Computed values

CdMn3O7 in R-3; PBE+U; formation energy from the elements -1.76 eV atom⁻¹
S1 Se1 Zr1, atomically thin sheet; GGA-PBE (remark: doubtful); E_vac − E_CBM 5.68 eV
orthorhombic Ag4 In2 Sb1 Sn1 in Pmm2, under 4.5 GPa; PBE+D3; atomic volume 20.7 Å³ per atom
HfGe2SiO8 in P3; GGA-PBE; electron effective mass 0.71 m0
tetragonal Hf1 N3 Ti1 V1 in I4mm; MACE-MPA-0 (machine-learned potential); atomic volume 10.2 Å³ per atom
monoclinic Nb1 O8 Sc1 Ta1 Y1 in P2, uniaxial strain ∥ [001]: -3.6%; r²SCAN; maximum first-shell bond length around oxygen 2.488 Å; average transverse strain 1.217 %
monoclinic Au2 Ni5 in C2/m; GGA-PBE; formation energy from the elements 0.09 eV atom⁻¹
CsLiCoF4 in P4/mmm, at 3 GPa; r²SCAN; maximum local spin moment 2.506 Bohr magnetons
In2SeS, sheet; HSE06@PBE; computed bandgap 2.20 eV
tetragonal C2 Ru1 Ta1 in P4/mmm; PET-OMat-S (machine-learned potential); bulk modulus 301 GPa
tetragonal Al2 O6 Sn1 Sr1 in I-42m; r²SCAN; lowest optical-branch frequency at the BZ center (negative for an imaginary mode) -223.2 1/cm
monoclinic ordered Mg0.125Zn0.875Te in Pm; GGA-PBE; hole eff. mass (directional harmonic avg.) 0.242 m0